Calculations on Li2CsAsI6 in R-3 with MACE-MPA-0 (machine-learned potential) yield a volume of 44.2 Å³/atom.

Calculations on Al3Co2 in #139 with PBEsol+DMFT yield a largest lasting moment of a d shell in the paramagnet of 0.298 μB, a largest instantaneous moment of a d shell of 1.333 μB and a mass enhancement of the quasiparticles of 1.607.

With DFT-PBEsol, we obtain for TaNbInB in P-3m1 (on the lattice of TaNbInC) an elastic constant C33 of 327.7 GPa, an elastic constant C44 of 131.1 GPa, a Poisson's ratio (Hill average) of 0.263, a longitudinal speed of sound in a polycrystal of 5.678 km/s, a transverse speed of sound in a polycrystal of 3.219 km/s and an elastic Debye temperature of 428.5 K.

Calculations on Lu2YLa3O9 in #156 (uniaxial strain ε = +0.5% along [0001]) with MS-PBEl yield a calculated band gap of 4.07 eV.

Calculations on Ru2ScKO6 in #123 (at 3 GPa) with DFT (r2SCAN) yield a volume of 11.3 Å³/atom.

Calculations on LaZnHfAs3 in P21/m (+2.4% uniaxial strain along [001]) with DFT (r2SCAN) yield a lattice constant a of 7.962 Å, a lattice constant b of 3.963 Å, a lattice constant c of 9.144 Å, a density of 7.271 g/cm³, a mean distance to the nearest neighbour of 2.649 Å and a shortest distance from La to its first shell of neighbours of 3.011 Å.

With DFT-PBEsol, we obtain for ZrLa2CaO6 in #148 (remark: doubtful) an electron effective mass of 2.56 m_e.

With DFT-PBEsol, we obtain for Nb2P3 in Cmcm a formation energy of -0.63 eV/atom.

With DFT (r2SCAN), we obtain for AlIn3P3As in #156 ((0001)-plane biaxial strain: -2.25%, cell clamped out of plane) a calculated band gap of 1.15 eV.

Calculations on ZrSiC2 in #115 with DFT-PBEsol yield a volume of 13.1 Å³/atom.

With MACE-MPA-0 (machine-learned potential), we obtain for CsSe3Cl in #160 (remark: doubtful: it relaxed to a cell whose proportions differ from the given one's by over 8%) a lowest optical phonon at the zone centre (negative if imaginary) of -35.36 cm⁻¹.

With r2SCAN+D3(BJ), we obtain for ZrP2O6F2 in P-3m1 a formation energy of -3.01 eV/atom.

Calculations on Pd7Pb in Fm-3m with PET-OMat-S (machine-learned potential) (remark: without LO-TO splitting) yield a highest zone-center phonon of 193 cm-1.

Calculations on Pt2PdCo3 in #38 with HISS yield a calculated band gap of 0.00 eV.

Calculations on Mg3Ti4 in #139 with WC yield a density of states within about 0.2 eV of the Fermi level of 0.601 states/eV per atom.

Calculations on FePd4Pt4 in C2/m with DFT (r2SCAN) yield a magnetic moment of 0.65 μB/atom.